First-principles data

According to DFT (r2SCAN), the (001) surface of Y5InTe4 in I4/m (9.1 Å film) has a mean nearest-neighbor separation of 3.005 Å, an extent of the slab's atomic coordinates along the surface normal of 6.506 Å and a shortest interatomic distance d_min of 2.882 Å.

At the rVV10 level, a sheet of UNI in P4/nmm (2 layers) shows a mean nearest-neighbor separation of 2.670 Å, a vertical distance between the top and bottom atoms of 15.80 Å and an average interlayer spacing of 9.454 Å.

At the DFT (r2SCAN) level, a (100)-oriented surface of ScCuB in Cmcm (5.1-Å-thick slab) shows a mean nearest-neighbor separation of 2.217 Å, an extent of the slab's atomic coordinates along the surface normal of 3.424 Å and a shortest interatomic distance d_min of 1.669 Å.

At the DFT (r2SCAN) level, a (100)-oriented surface of YGe in Pnma (15.8-Å-thick slab) shows a mean nearest-neighbor separation of 2.795 Å, an extent of the slab's atomic coordinates along the surface normal of 14.34 Å and a shortest interatomic distance d_min of 2.648 Å.

At the DFT (PBEsol) level, a (101)-oriented film of BaSr2In3 (approximately 8 Å thick, {310} in cubic notation, with thallium replacing the outermost indium) shows a mean nearest-neighbor separation of 3.374 Å, a vertical distance between the top and bottom atoms of 6.045 Å and a nearest-neighbour separation between a substitutional atom and the host film of 3.166 Å.

According to DFT (r2SCAN), a (100)-oriented surface of LaCoSb2 in P4/nmm (4.3-Å-thick slab) has a mean nearest-neighbor separation of 2.612 Å, an extent of the slab's atomic coordinates along the surface normal of 3.394 Å and a shortest interatomic distance d_min of 2.484 Å.

According to hybrid DFT (HSE06), a (010)-oriented surface of SrMg2O3 in Immm (4.1-Å-thick slab) has a mean nearest-neighbor separation of 2.058 Å, an extent of the slab's atomic coordinates along the surface normal of 2.251 Å and a shortest interatomic distance d_min of 1.968 Å.

At the DFT (r2SCAN) level, a (001)-oriented surface of CaGaAl2 in Pnma (5.6-Å-thick slab) shows a mean nearest-neighbor separation of 2.700 Å, an extent of the slab's atomic coordinates along the surface normal of 3.979 Å and a shortest interatomic distance d_min of 2.537 Å.